r²SCAN run on complex of one oxygen vacancy and 2 fluorine atoms near the a-HfO2/a-SiO2 interface, 0.3 Å deep in a-HfO2, measured from interface 1 (remark: one site in one model; a lower structure may be missing; not checked against measurements) finished: binding energy relative to 2 separated F interstitials 4.8 Å deep in amorphous SiO2 (positive for binding), with the Fermi level at the a-HfO2 VBM = 3.47 eV, BE (positive if bound) vs. 2 separate interstitial F 4.8 Å into a-SiO2, EF at the a-HfO2 gap centre = 5.64 eV